Computed values

formula & space group & functional & max. atomic moment [μ_B] & volume magnetization μ_0M [T] & energy of the lowest non-ferromagnetic order relative to the ferromagnetic state [meV per magnetic atom] \\
\hline
Cu1 O5 Sr4 & P2₁/m & r2SCAN & 0.55 & 0.00 & -117 \\